compound	case	functional	remark	desorption energy of the volatile etch product [eV]
(0001) surface of fluorinated α-Al2O3, 10.2 F atoms/nm²	reaction Al(CF3COO)2* + F* → Al vacancy + AlF(CF3COO)2(g) at a top Al atom (originally bonded to 3 F and 3 O), reconstructed surface, 1.37 nm² cell	r²SCAN+rVV10	not checked against measurements; the surface has many rebuilt forms, and lower ones may exist	5.96
(100) HfF4 with one additional HfF4 unit	reaction Hf(OCH3)2* + 2 F* → HfF2(OCH3)2(g) at the added Hf atom (originally bonded to 6 F), surface area of 1.52 nm² per cell	RPBE//r²SCAN+rVV10	not checked against measurements	-0.53
SnF4 (001)	reaction Sn(N2H4)* + 4 F* → Sn vacancy + SnF4(N2H4)(g) at a top Sn atom (originally bonded to 6 F), surface area of 1.65 nm² per cell	HSE06-D3(BJ)//r²SCAN+rVV10	not checked against measurements	4.24
CoCl2(10-14) with one added CoCl2 unit	reaction Co(C2H5)2* → Co(C2H5)2(g) at the added Co atom (originally bonded to 4 Cl), 1.49 nm² cell	HSE06-D3(BJ)//r²SCAN+rVV10	not checked against measurements; another spin state is close in energy	1.53
chlorinated m-HfO2(-111) with 9.2 Cl/nm²	reaction Hf(acnac)* + 3 Cl* → Hf vacancy + HfCl3(acnac)(g) (acnac = 4-iminopent-2-en-2-olate) at a top Hf atom (originally bonded to 4 O and 3 Cl), surface area of 1.31 nm² per cell	rev-vdW-DF2//r²SCAN+rVV10	not checked against measurements; includes the strain of a crowded layer; may include a rearrangement of the surface	1.89
amorphous HfF4	reaction Hf(NMe2)3* + F* → Hf vacancy + HfF(NMe2)3(g) at a top Hf atom (originally bonded to 6 F), 1.39 nm² cell	rev-vdW-DF2//r²SCAN+rVV10	not checked against measurements; a state may be metastable; one site of one small amorphous model	2.49
fluorinated β-Ga2O3(010) with 11.6 F/nm²	reaction Ga(acnac)3* → Ga vacancy + Ga(acnac)3(g) (acnac = 4-iminopent-2-en-2-olate) at a top Ga atom (originally bonded to 3 F and 2 O), surface area of 1.37 nm² per cell	rev-vdW-DF2//r²SCAN+rVV10	not checked against measurements; a state may be metastable; the surface is metastable, as it has a lower form	5.25
surface-fluorinated monoclinic HfO2(-111) (F coverage: 18.3 atoms/nm²)	reaction Hf(PEt3)2* + 4 F* → Hf vacancy + HfF4(PEt3)2(g) at a top Hf atom (originally bonded to 6 F; already out on the surface, 6.3 Å from its lattice site), reconstructed surface, 1.31 nm² cell	RPBE//r²SCAN+rVV10	not checked against measurements; crowded by its periodic images; the surface has many rebuilt forms, and lower ones may exist; the surface is metastable, as it has a lower form	0.63
fluorinated bixbyite In2O3(111) with 3.4 F/nm²	reaction In(N2H4)* + 3 F* → In vacancy + InF3(N2H4)(g) at a top In atom (originally bonded to 3 O and 3 F), surface area of 1.78 nm² per cell	HSE06-D3(BJ)//r²SCAN+rVV10	not checked against measurements; a state may be metastable	5.53
fluorinated MgO(111), with 13.1 F per nm²	reaction Mg(CH3)* + F* → Mg vacancy + MgF(CH3)(g) at a top Mg atom (originally bonded to 3 O and 3 F), surface area of 1.22 nm² per cell	HSE06-D3(BJ)//r²SCAN+rVV10	not checked against measurements	6.09
bare hexagonal La2O3(0001)	reaction LaCl3(CO)* + 3 H* (on O) → La vacancy holding 3 H + LaCl3(CO)(g) at a top La atom (originally bonded to 6 O), 1.20 nm² cell	ωB97M-V//r²SCAN+rVV10	not checked against measurements; a state may be metastable	5.19
fluorinated rutile SnO2(110) surface with F coverage of 9.3 nm⁻²	reaction Sn(NH3)2* + 4 F* → Sn vacancy + SnF4(NH3)2(g) at a top Sn atom (originally bonded to 5 O and 1 F), surface area of 1.29 nm² per cell	rev-vdW-DF2//r²SCAN+rVV10	not checked against measurements; a state may be metastable; sensitive to the slab's thickness	2.91
amorphous ZrF4	reaction ZrBr2* + 2 F* → Zr vacancy + ZrF2Br2(g) at a top Zr atom (originally bonded to 6 F), surface area of 1.39 nm² per cell	HSE06-D3(BJ)//r²SCAN+rVV10	not checked against measurements; one site of one small amorphous model	2.39
GaF3(01-12) at its fivefold site	reaction Ga(py)* + 3 F* → Ga vacancy + GaF3(py)(g) (py = pyridine) at a top Ga atom (originally bonded to 5 F), surface area of 2.01 nm² per cell	HSE06-D3(BJ)//r²SCAN+rVV10	not checked against measurements	4.59
MnCl2 (10-14)	reaction Mn(N2H4)* + 2 Cl* → Mn vacancy + MnCl2(N2H4)(g) at a top Mn atom (originally bonded to 5 Cl), surface area of 1.58 nm² per cell	rev-vdW-DF2//r²SCAN+rVV10	not checked against measurements	2.30
(01-12) surface of α-AlF3 at its hexacoordinate site	reaction Al(HCOO)* + 2 F* → Al vacancy + AlF2(HCOO)(g) at a top Al atom (originally bonded to 6 F), surface area of 1.92 nm² per cell	r²SCAN+rVV10	not checked against measurements	6.53
(111) surface of β-PbF2	reaction Pb(C2H5)2* → Pb vacancy + Pb(C2H5)2(g) at a top Pb atom (originally bonded to 7 F), surface area of 1.35 nm² per cell	r²SCAN+rVV10	not checked against measurements; a state may be metastable; includes a rearrangement of the surface; may include a rearrangement of the surface; the vacancy's form may be peculiar to r2SCAN+rVV10	1.30
FeF3(01-12) at its fivefold site	reaction Fe(CH3)3* → Fe vacancy + Fe(CH3)3(g) at a top Fe atom (originally bonded to 5 F), surface area of 1.33 nm² per cell	RPBE//r²SCAN+rVV10	not checked against measurements; a state may be metastable; its electronic state is in doubt	2.80
LaCl3 (10-10)	reaction La(CH3COO)3* → La vacancy + La(CH3COO)3(g) at a top La atom (originally bonded to 8 Cl), surface area of 1.96 nm² per cell	rev-vdW-DF2//r²SCAN+rVV10	not checked against measurements	4.65
BaF2 (111)	reaction Ba(py)* + 2 F* → Ba vacancy + BaF2(py)(g) (py = pyridine) at a top Ba atom (originally bonded to 7 F), surface area of 1.48 nm² per cell	rev-vdW-DF2//r²SCAN+rVV10	not checked against measurements	5.25
ScF3(100) at its sixfold site	reaction ScI3* → Sc vacancy + ScI3(g) at a top Sc atom (originally bonded to 6 F), 1.62 nm² cell	HSE06-D3(BJ)//r²SCAN+rVV10	not checked against measurements; a state may be metastable; includes a rearrangement of the surface; the vacancy's form may be peculiar to r2SCAN+rVV10	4.61
α-PdCl2(110)	reaction Pd(OCH3)2* → Pd vacancy + Pd(OCH3)2(g) at a top Pd atom (originally bonded to 4 Cl), surface area of 1.55 nm² per cell	RPBE//r²SCAN+rVV10	not checked against measurements	2.00
AgCl (100)	reaction Ag(py)* + Cl* → Ag vacancy + AgCl(py)(g) (py = pyridine) at a top Ag atom (originally bonded to 4 Cl), surface area of 1.81 nm² per cell	ωB97M-V//r²SCAN+rVV10	not checked against measurements; the whole slab distorted, so it may not be the real surface	2.68
InF3 (01-12)	reaction In(dmae)2* + F* → In vacancy + InF(dmae)2(g) (dmae = 2-dimethylaminoethoxide) at a top In atom (originally bonded to 6 F), surface area of 1.17 nm² per cell	RPBE//r²SCAN+rVV10	not checked against measurements	1.83
CrF3(01-12) at its fivefold site	reaction Cr(CH3)* + 2 F* → Cr vacancy + CrF2(CH3)(g) at a top Cr atom (originally bonded to 5 F), surface area of 1.27 nm² per cell	rev-vdW-DF2//r²SCAN+rVV10	not checked against measurements; includes a rearrangement of the surface; its electronic state is in doubt	4.46
ZnF2 (110)	reaction Zn(CH3CN)* + 2 F* → Zn vacancy + ZnF2(CH3CN)(g) at a top Zn atom (originally bonded to 5 F), surface area of 1.65 nm² per cell	rev-vdW-DF2//r²SCAN+rVV10	not checked against measurements	3.70
(110)-oriented rutile GeO2 with a bare surface	reaction Ge(acac)4* + 4 H* (on O) → Ge vacancy holding 4 H + Ge(acac)4(g) at a top Ge atom (originally bonded to 5 O), surface area of 1.43 nm² per cell	rev-vdW-DF2//r²SCAN+rVV10	not checked against measurements; crowded by its periodic images; sensitive to the slab's thickness	2.66
NiF2 (110)	reaction Ni(PMe3)* + 2 F* → Ni vacancy + NiF2(PMe3)(g) at a top Ni atom (originally bonded to 5 F), surface area of 1.20 nm² per cell	RPBE//r²SCAN+rVV10	not checked against measurements; a structure isn't fully relaxed; another spin state is close in energy	2.48
W(110) (one adatom)	reaction W(CO)5* → W(CO)5(g) at the added W atom (originally bonded to 4 W), surface area of 1.77 nm² per cell	rev-vdW-DF2//r²SCAN+rVV10	not checked against measurements; a state may be metastable	5.98
(10-14) NiCl2 with one additional NiCl2 unit	reaction Ni(TMEDA)* + 2 Cl* → NiCl2(TMEDA)(g) (TMEDA = tetramethylethylenediamine) at the added Ni atom (originally bonded to 4 Cl), surface area of 1.44 nm² per cell	r²SCAN+rVV10	not checked against measurements	1.95
MgF2 (110)	reaction Mg(acnac)* + F* → Mg vacancy + MgF(acnac)(g) (acnac = 4-iminopent-2-en-2-olate) at a top Mg atom (originally bonded to 5 F), surface area of 1.58 nm² per cell	ωB97M-V//r²SCAN+rVV10	not checked against measurements	5.54
CuCl(110)	reaction Cu(NH2)* → Cu vacancy + Cu(NH2)(g) at a top Cu atom (originally bonded to 3 Cl), 1.60 nm² cell	HSE06-D3(BJ)//r²SCAN+rVV10	not checked against measurements; the whole slab distorted, so it may not be the real surface	3.47